First-principles data

MoRu (P6̄m2), under an applied pressure of 7.5 GPa | r2SCAN | mean density of states in a window of roughly ±0.2 eV centred on EF: 0.827 states/eV per atom | mean carrier speed at the Fermi energy: 5.438 10⁵ m/s
B2NP (P-6m2) | rVV10 | wavenumber of the lowest-lying optical phonon at the Brillouin zone centre (negative if imaginary): -178.0 cm-1